Simulation summary

Formula	Symmetry	System	Method	Remark	Result
LaNiGe2Sn	I4mm	in the unit cell of LaPtGe2Sn	GGA-PBEsol	-	lowest optical phonon at the zone centre (negative if imaginary) 77.62 cm⁻¹
Ba3P2	P-3m1	-	r²SCAN	-	lowest optical phonon at the zone centre (negative if imaginary) 69.60 cm⁻¹
SnGeS4	I-4	-	PET-OMAD-S (machine-learned potential)	-	lowest optical phonon at the zone centre (negative if imaginary) 76.35 cm⁻¹
CrMn2Pt	P4/mmm	-	r²SCAN	doubtful: it relaxed to a cell whose proportions differ from the given one's by over 8%	lowest optical phonon at the zone centre (negative if imaginary) 117.9 cm⁻¹
Sr3CaS4	P4/mmm	-	MACE-MPA-0+D3(BJ) (machine-learned potential)	-	lowest optical phonon at the zone centre (negative if imaginary) 61.15 cm⁻¹
Ba3In2O6	I4/mmm	+3% [110]/[001] shear strain	PET-MAD-S 1.6 (machine-learned potential)	-	lowest optical phonon at the zone centre (negative if imaginary) 62.46 cm⁻¹
CoSnO3	R-3	-	r²SCAN	-	lowest optical phonon at the zone centre (negative if imaginary) 137.0 cm⁻¹
In4Co	I4/mmm	-	HSE12s	-	lowest optical phonon at the zone centre (negative if imaginary) 20.05 cm⁻¹
RuO4	I-42m	at 6 GPa	PET-MAD-S 1.6+D3(BJ) (machine-learned potential)	-	lowest optical phonon at the zone centre (negative if imaginary) 156.7 cm⁻¹
Be3Zn2S3Se2	R3m	-	PET-OMat-S (machine-learned potential)	-	lowest optical phonon at the zone centre (negative if imaginary) 46.07 cm⁻¹
AgIn2	Fm-3m	in the unit cell of CuIn2	BEEF-vdW	-	lowest optical phonon at the zone centre (negative if imaginary) 124.8 cm⁻¹
K2ZnSe2	Ibam	-	vdW-DF2	-	lowest optical phonon at the zone centre (negative if imaginary) 66.38 cm⁻¹
Cu2TeCl6	R-3	-	DFT-LDA	-	lowest optical phonon at the zone centre (negative if imaginary) 55.97 cm⁻¹
InGa2B2N5	R3m	at 1.5 GPa	GGA-PBEsol	-	lowest optical phonon at the zone centre (negative if imaginary) 63.84 cm⁻¹
BeZn3SeTe3	Pmm2	-	PET-OMat-S (machine-learned potential)	-	lowest optical phonon at the zone centre (negative if imaginary) 48.09 cm⁻¹
CuH2N	P-42_1m	-	rVV10	-	lowest optical phonon at the zone centre (negative if imaginary) -313.7 cm⁻¹
B2 NiAl	Pm-3m	+4.5% shear strain between [001] and [110]	HSE	-	lowest optical phonon at the zone centre (negative if imaginary) 262.3 cm⁻¹
CaGeSeO6	P312	-	HSE	-	lowest optical phonon at the zone centre (negative if imaginary) 187.8 cm⁻¹
BeAg2TiSe4	I-4	-	r²SCAN	-	lowest optical phonon at the zone centre (negative if imaginary) 32.40 cm⁻¹; mean electronic relative permittivity 8.551; long-wavelength refractive index (mean over directions) 2.924
K2AlH5	P4/mmm	-	SevenNet-0 (machine-learned potential)	-	lowest optical phonon at the zone centre (negative if imaginary) 84.31 cm⁻¹
ZnHg4SSeTe3	Cm	on the lattice of CdHg4SSeTe3	r²SCAN	-	lowest optical phonon at the zone centre (negative if imaginary) 17.95 cm⁻¹
TiSe2	Pbcn	-2.4% equibiaxial strain in (001)	PET-OMAD-S (machine-learned potential)	-	lowest optical phonon at the zone centre (negative if imaginary) 67.69 cm⁻¹
O	P4_2/mnm	at 4.5 GPa	DFT-LDA	-	lowest optical phonon at the zone centre (negative if imaginary) 28.10 cm⁻¹
Nb3Au2	I4/mmm	-1.5% uniaxial strain along [100]	GGA-PBEsol	-	lowest optical phonon at the zone centre (negative if imaginary) 95.71 cm⁻¹